crystal	space group	system	functional	result
HfTiFe2H2	Amm2	-0.8% biaxial strain in the (001) plane	DFT (PBE)	a 4.161 Å; cell parameter along the b axis 2.962 Å; lattice parameter c 10.03 Å; crystallographic density Dx 9.134 g cm⁻³; ⟨dNN⟩ 1.862 Å; shortest Hf nearest-neighbour distance 2.104 Å
trigonal MnVAsSb	P3m1	pressurized to 6 GPa	DFT (PBEsol)	a 3.534 Å; lattice parameter c 5.955 Å; crystallographic density Dx 7.802 g cm⁻³; ⟨dNN⟩ 2.470 Å; shortest Sb nearest-neighbour distance 2.570 Å; distance from antimony to the furthest atom in its first coordination sphere 2.648 Å
monoclinic WVO₄	P2₁/c	-0.8% (010) biaxial strain	DFT (PBE)	a 5.525 Å; cell parameter along the b axis 4.777 Å; lattice parameter c 5.565 Å; crystallographic density Dx 7.553 g cm⁻³; ⟨dNN⟩ 1.969 Å; shortest W nearest-neighbour distance 1.952 Å
orthorhombic HFeSe₂	Pnnm	+0.8% (001) biaxial strain	DFT (PBEsol)	a 5.243 Å; cell parameter along the b axis 5.842 Å; lattice parameter c 3.595 Å; crystallographic density Dx 6.479 g cm⁻³; ⟨dNN⟩ 1.875 Å; shortest Se nearest-neighbour distance 1.709 Å